DFT results

Crystal & Symmetry & Case & Method & Remark & Surface energy [J/m2] \\
\hline
Ca2ScPd3 & P4/mmm & (101) surface, 9.6 Å film & HSE06 hybrid DFT & doubtful: it includes the strain energy of another functional's geometry & 1.2 \\